Computed values

| Crystal | System | Functional | Remark | Ti 2p3/2 XPS shift due to initial-state effects, measured from the substrate's own peak [eV] |
|---|---|---|---|---|
| pristine anatase TiO2(101) | surface Ti atom (bonded to 5 O, and to I of the adsorbate; 0.8 Å below the adsorbate-free surface's top heavy atom; one of 3 alike) beside intact adsorbed HfI4, coverage = 0.86/nm2 | r2SCAN ΔSCF on r2SCAN+rVV10 geometries | its lab check passed, but had no case like this; less sure for a transition metal in a compound | -0.09 |